Simulation summary

Calculations on the reaction O-H* + Y(MeCp)3 → O-Y(MeCp)2* + MeCpH (Y(MeCp)3 = tris(methylcyclopentadienyl)yttrium) at a full inhibitor layer of (dimethylamino)trimethylsilane (bound by SiMe3(NMe2) + H* → SiC3H9* + C2H7N; 2.5 per nm²) on amorphous HfO2 with 6.7 OH per nm² (1.19 nm² cell) with rev-vdW-DF2//r2SCAN+rVV10 (remark: not checked against measurements; a surface atom is drawn up, over an unknown barrier; an unconfirmed saddle; one patch of a glass that a learned potential made) yield a ΔE‡ relative to the separated reactants of 1.77 eV, an activation barrier from the adsorbed state of 2.52 eV and an inhibitor-induced shift in transition-state energy (inhibited minus uninhibited surface, each at its best site) of 2.59 eV. Calculations on the reaction O-[C5H10F3Si]* + Ru(EtCp)2 → O-Ru(EtCp)* + [C5H10F3Si]EtCp (Ru(EtCp)2 = bis(ethylcyclopentadienyl)ruthenium) at a full inhibitor layer of (dimethylamino)dimethyl(3,3,3-trifluoropropyl)silane (bound by SiMe2(C2H4CF3)(NMe2) + H* → SiC5H10F3* + C2H7N; 2.1 per nm²), less one molecule per cell, on amorphous SiO₂ with 4.1 OH/nm² (1.45 nm² surface unit cell, gas-phase pressure of 10 Pa) with transition-state theory on r2SCAN+rVV10 (remark: not checked against measurements; a higher saddle may lie on the way; an unconfirmed saddle; one patch of a glass that a learned potential made; the separated products may be too high; the slab has a lower form; with estimated vibrations) yield a log10 of net reaction events per site per second at 150 °C, disregarding competing reactions of -36.7, a log10 of net reaction events per site per second at 250 °C, disregarding competing reactions of -30.3 and a log10 of net reaction events per site per second at 350 °C, disregarding competing reactions of -26.0. With optB88-vdW//r2SCAN+rVV10, we obtain for the reaction Al(iBu)3 → Al(iBu)2* + iBu* (Al(iBu)3 = triisobutylaluminium) at a full inhibitor layer of (dimethylamino)trimethylsilane (bound by SiMe3(NMe2) → SiC5H14N* + ½ H2; 2.0 per nm²) on clean W(110) (in-plane cell area 1.48 nm²) (remark: not checked against measurements; the inhibitors move aside, over an unknown barrier) an energy of the adsorbed products relative to the separated reactants of 0.80 eV. Calculations on the reaction Ru(EtCp)2 → C14H17Ru* + H* (by C-H scission; Ru(EtCp)2 = bis(ethylcyclopentadienyl)ruthenium) at a full inhibitor layer of p-toluidine (bound by toluidine → C7H8N* + ½ H2; 1.9 per nm²) on clean Ru(0001) (1.57 nm² surface unit cell, gas-phase pressure of 10 Pa) with transition-state theory on rev-vdW-DF2//r2SCAN+rVV10 (remark: not checked against measurements; with estimated vibrations) yield a kB T² d ln k/dT for the reaction from the adsorbed state at 250 °C of 1.46 eV, a log10 of the first-order rate constant for reaction of the adsorbed species, in s⁻¹, at 250 °C of -1.2, a log10 kr (reverse reaction, kr in s⁻¹) at 250 °C of 8.5 and a log10 of the reactive sticking coefficient at 250 °C of -13.3. With transition-state theory on rev-vdW-DF2//r2SCAN+rVV10, we obtain for the reaction Ru(EtCp)2 → Ru(EtCp)* + EtCp* (Ru(EtCp)2 = bis(ethylcyclopentadienyl)ruthenium) at a full inhibitor layer of 1,2-ethanedithiol (bound by ethanedithiol → C2H5S2* + ½ H2; 6.1 per nm²), less one molecule per cell, on clean Cu(111) (1.48 nm² surface unit cell, gas-phase pressure of 10 Pa) (remark: not checked against measurements; a surface atom is drawn up, over an unknown barrier; from a constrained structure, not a true saddle; the final products' energy is unknown; the reference layer relaxed to a lower form; with estimated vibrations) a log10 of net reaction events per site per second at 150 °C, disregarding competing reactions of -33.4, a log10 of net reaction events per site per second at 250 °C, disregarding competing reactions of -27.1 and a log10 of net reaction events per site per second at 350 °C, disregarding competing reactions of -22.8. Calculations on the reaction RuO4 → RuO3* + O* at a full inhibitor layer of 2,2,6,6-tetramethyl-3,5-heptanedione (enol) (bound by Hthd → C11H19O2* + ½ H2; 1.7 per nm²) on clean TiN(100) (1.78 nm² surface unit cell, gas-phase pressure of 10 Pa) with transition-state theory on optB88-vdW//r2SCAN+rVV10 (remark: not checked against measurements; from a constrained structure, not a true saddle; its electronic state is in doubt; no saddle was found; other bonds change too; with estimated vibrations) yield a log10 of net reaction events per site per second at 150 °C, disregarding competing reactions of 4.3, a log10 of net reaction events per site per second at 250 °C, disregarding competing reactions of 4.3 and a log10 of net reaction events per site per second at 350 °C, disregarding competing reactions of 4.2. With optB88-vdW//r2SCAN+rVV10, we obtain for H2 adsorbed on wurtzite CoO(0001) with 5.7 bridging OH per nm² (a model of cobalt's native oxide), carrying the product of Ru(dmbd)(CO)3 → Ru(dmbd)(CO)2* + CO (in-plane cell area 1.40 nm²) (remark: not checked against measurements; this method nearly closes the oxide's gap) an adsorption energy of the intact molecule, negative when bound of -0.10 eV.